Computed values

CoMn3Sc2 [C2/m]
functional: DFT-r2SCAN
average Bader charge of Sc: 1.43 e
average Bader charge of Mn: -0.53 e
average Bader charge of Co: -1.26 e

PdIrVS4 [Imma]
functional: DFT-r2SCAN
average Bader charge of Pd: 0.35 e
average Bader charge of Ir: 0.61 e
average Bader charge of V: 1.52 e
average Bader charge of S: -0.62 e

Y2IrSi3 [Fmmm]
functional: DFT-r2SCAN
average Bader charge of Y: 1.77 e
average Bader charge of Ir: -2.27 e
average Bader charge of Si: -0.43 e

Sr2Cs3Cl7 [I4/mmm]
functional: r2SCAN+rVV10
average Bader charge of Cs: 0.89 e
average Bader charge of Sr: 1.60 e
average Bader charge of Cl: -0.84 e

Mg2YbSb2 [P-3m1]
functional: r2SCAN+rVV10
average Bader charge of Yb: 1.40 e
average Bader charge of Mg: 1.56 e
average Bader charge of Sb: -2.26 e

SnPd4MgSc2 [R-3m]
functional: DFT-r2SCAN
average Bader charge of Sc: 1.63 e
average Bader charge of Mg: 1.57 e
average Bader charge of Pd: -1.24 e
average Bader charge of Sn: 0.14 e

AgClF2 [P-1]
functional: r2SCAN+rVV10
average Bader charge of Ag: 1.24 e
average Bader charge of Cl: 0.02 e
average Bader charge of F: -0.63 e

RuRbCsO4 [P21/m]
functional: DFT-r2SCAN
average Bader charge of Cs: 0.90 e
average Bader charge of Rb: 0.87 e
average Bader charge of Ru: 2.04 e
average Bader charge of O: -0.95 e

Nb3SiS6 [P6322]
functional: DFT-r2SCAN
average Bader charge of Nb: 1.53 e
average Bader charge of Si: 1.44 e
average Bader charge of S: -1.00 e

Au4CuTi [Pmmm]
functional: DFT-r2SCAN
average Bader charge of Ti: 1.53 e
average Bader charge of Cu: 0.40 e
average Bader charge of Au: -0.48 e

Li2TlSb [Fm-3m]
functional: DFT-r2SCAN
average Bader charge of Li: 0.88 e
average Bader charge of Tl: -0.22 e
average Bader charge of Sb: -1.54 e

BaRhIn2 [Cmcm]
functional: DFT-r2SCAN
average Bader charge of Ba: 1.18 e
average Bader charge of Rh: -1.08 e
average Bader charge of In: -0.05 e